Computed values

| crystal | symmetry | theory | remark | formation energy [eV/atom] |
|---|---|---|---|---|
| NbMoN2 | Pmm2 | DFT-PBEsol | - | -0.97 |
| tetragonal Na3CdNi2F9 | P4/mmm, #123 | PBE+U | - | -2.52 |
| orthorhombic W3TaSe4Te4 | Pmm2, #25 | DFT (LDA) | doubtful: it includes the strain energy of another functional's geometry | -0.39 |
| tetragonal PbTiO2S | P4/mmm, #123 | DFT (LDA) | - | -2.15 |